Ag2CuP2O7 [C2/c] / r²SCAN / ΔH_f -1.6 eV atom⁻¹